HF-mediated splitting of the Hf–O bond in the HfF3-OSi(OH)3 cluster model of hafnium silicate in aqueous media, 3 additional explicit waters, etchant concentration 1 mol/L, via initial coordination of the entering group to the metal | ωB97M-V/C-PCM//B3LYP-D4 (remark: this method missed its lab check; includes the metal's uptake of water; the metal may hold too few waters; forms with a further bridge, which can be much lower, were left out) | Gibbs energy of the first transition state relative to the separated reactants (Hf-F forms and H transfer, 25 °C) -87.2 kJ/mol | Gibbs energy of the first intermediate relative to the separated reactants (with the bond whole and a new group other than water on the metal, 25 °C) -115.5 kJ/mol | Gibbs energy of the second intermediate relative to the separated reactants (with the bond whole and a new group other than water on the metal, 25 °C) -123.8 kJ/mol | Gibbs energy of the third transition state relative to the separated reactants (Hf-O breaks, 25 °C) -108.6 kJ/mol
gaseous SeCl(NHMe), name: chloro(methylamido)selenium | binary-encounter-Bethe (BEB) theory on G0W0 levels//ωB97X-D3(BJ) (remark: not checked against measurements) | total electron-impact ionization cross section at 70 eV 13.4 Å² | total electron-impact ionization cross section at 100 eV 12.8 Å² | total electron-impact ionization cross section at 200 eV 9.84 Å² | total electron-impact ionization cross section at 500 eV 5.63 Å² | total electron-impact ionization cross section at 1000 eV 3.37 Å²
O_i defect at the (100)-oriented 180° wall in ferroelectric orthorhombic (Pca2₁) HfO2, tetragonal pattern inverted, polar layers in register, defect in charge state -2 at (0, 0, 0.5) (non-polar parent cell), wall coverage 1 per 51 Å², O-crossing path for wall motion through the cation plane | HSE06 on r2SCAN+rVV10 geometries (remark: not checked against measurements) | barrier for the same area of wall without the defect 0.097 eV
a 6-atom Co cluster on α-cristobalite SiO2(101) with 4.9 Si-H per nm² | r2SCAN+rVV10 (remark: this method missed its lab check; reactions weren't searched for, so a lower one may exist) | energy of a form that breaks surface bonds, relative to the lowest intact form -1.09 eV
aqueous oxidation of the Si-Sb bond of SiH2(OH)-SbH2 (a cluster model of antimony-doped silicon) by H2O2 with NH3, stepwise oxidation, alternative to the lowest path found, 3 added explicit waters, 1 M preassembled etchant | LC-ωPBE-D3(BJ)/SMD//B3LYP-D4 (remark: this method missed its lab check) | Gibbs energy barrier at 25 °C (largest rise from the reactants or any minimum reached first) 76.1 kJ/mol
HfS2 (P-3m1) with N on 2.08% of the S sites (6.2×10²⁰ cm⁻³), bulk layered crystal, periodic array of neutral dopants, at the undoped r2SCAN+rVV10 lattice, no spin-orbit coupling | LAK on r2SCAN+rVV10 geometries (remark: the same calculation in HSE06 missed its lab check) | optical effective mass of the holes 0.910 m_e | unscreened plasma energy 0.970 eV
a single Zr adatom at a B step (with a triangular microfacet) of Ru(0001) | transition-state theory on r2SCAN+rVV10 with PBEsol's prefactor (remark: this method missed its lab check on barriers; the slab's magnetism may be an artefact) | rate per path of hopping along the step's foot (25 °C) 6e+07 s⁻¹ | rate per path of hopping along the step's foot (100 °C) 4.8e+08 s⁻¹ | rate per path of hopping along the step's foot (250 °C) 5.1e+09 s⁻¹ | rate per path of hopping along the step's foot (400 °C) 1.9e+10 s⁻¹
Pt2Al3 in P-3m1, free-standing [2-1-10] nanowire (d = 0.98 nm), 20 atoms per unit cell, composition Al12Pt8 | PBEsol on rescaled r2SCAN geometries (remark: partly reconstructed from the ideal cut) | density of states at the Fermi level 0.461 states/(eV atom)
reaction iPr-dad* + O* → CH3CH(CH3)NCHCHNC(CH3)CH3* + OH* on Ni(111), iPr-dad: 1,4-diisopropyl-1,4-diazabutadiene | harmonic transition-state theory on RPBE//rev-vdW-DF2 | log10 of the forward rate constant in s⁻¹ (200 °C, per site at unit coverages) 3.6 | log10 of the forward rate constant in s⁻¹ (300 °C, per site at unit coverages) 5.3 | log10 of the forward rate constant in s⁻¹ (400 °C, per site at unit coverages) 6.5 | log10 of the backward rate constant in s⁻¹ (300 °C, per site at unit coverages) 3.8
bilayer of a-Al2O3 on top of a-InGaZnO4, O atom (bonded to 2 Ga at 1.82 Å and 1 Zn at 1.92 Å; 3.0 Å from the defect's centre; 2.5 Å into the amorphous InGaZnO4 from the interface) at an O vacancy with added S (charge 0; 2.6 Å into the amorphous InGaZnO4 from the interface) in a stack | HSE06 ΔSCF (remark: atoms' shifts narrowly missed their lab check; one small model of the interface) | core-level O 1s binding-energy shift (relative to the same atom without the defect) -0.11 eV
α-Al2O3(0001) (hydroxylated, bridging OH: 15.3 nm⁻²), band of the twist of CH2 bonded to two C (mixed with the wag of CH2 bonded to two C; C-C stretch of CH2 bonded to two C; the higher in wavenumber of 2 such; 2 modes per cell) at the reacting site after the step Ru(chd)(CO)3 → Ru(chd)(CO)2* + CO (chd = 1,3-cyclohexadiene), slab model with a cell area of 1.4 nm² | r2SCAN+rVV10 (remark: such values missed their lab check in r2SCAN+rVV10; the product may have lower forms) | harmonic wavenumber (intensity-weighted mean) 1271 cm-1
germanium, substitutional cadmium dopant (Cd(Ge)), at the measured lattice, charge -1, spin 1/2, about Cs symmetry, nucleus: Ge with 4 Ge at 2.44 to 2.45 Å, 3.92 Å from the atom with the most spin | DD-PBE0 on HSE06 geometries (remark: probably depends on the cell's size; sensitive to the k-mesh) | net spin on the atom (in its Voronoi cell) 0.022 electrons
the reaction CH3N(CH3)CH2CHNCH3* → CH3N(CH3)CH2CHNCH2* + H* on Al-terminated NiAl(100) | optB88-vdW//rev-vdW-DF2 (remark: not checked against measurements) | reaction energy (each species adsorbed separately) -0.05 eV
pristine Si-O bond near the interface of a monoclinic HfO2(001) layer on amorphous SiO2, 0.6 Å into the amorphous SiO2 from interface 1, total charge 0, reaction: Si-O + HF → Si-F + H-O | RPBE (remark: one path at one site in one model; the bonds that change differ from those named; an end point may not be fully relaxed; not checked against measurements) | energy of the initial state relative to the neutral site alone and HF in the gas -0.08 eV | energy of the transition state relative to the neutral site alone and HF in the gas 1.74 eV
BN in F-43m, Si on B's site next to interstitial H, charge +1, spin 1/2, about C3v symmetry, nucleus: N with 3 B at 1.57 Å and 1 Si at 1.70 Å, 3.32 Å from the atom with the most spin | r2SCAN on HSE06 geometries (remark: this charge is never the stable one; in a test radical the isotropic part was over 25% off the all-electron value) | isotropic ¹⁴N hyperfine coupling a 5.04 MHz | axial ¹⁴N hyperfine coupling b (A∥ = a + 2b) 0.38 MHz
amorphous In-Ga-Zn-O (In:Ga:Zn = 1:4:1), O atom (bonded to 1 In, 1 Ga and 1 Zn at 1.82 to 2.12 Å), defect-free, melt-quenched sample 5 | r2SCAN (remark: such values missed their lab check; a learned potential made the glass) | quadrupole coupling C_Q of ¹⁷O 5.32 MHz | field-gradient asymmetry η 0.35